First-principles data

In the lab, unstrained InP (sphalerite, F-43m) shows a band gap of 1.35 eV (at Γ). At the HSE06 level, zinc-blende InP (space group F-43m) (-2.25% biaxial strain in the (110) plane) shows a calculated minimum vertical band gap of 1.429 eV.